{"compound": "rutile NbO2", "space_group": "P42/mnm", "method": "vdW-DF3-opt1", "density of states N(E) averaged over approximately E_F ± 0.4 eV [states/eV per atom]": 0.475}
{"compound": "AgCuRu2Mg4", "space_group": "P4/mmm", "system": "superlattice period 1 + 1", "method": "HSE12s", "K_0 [GPa]": 101}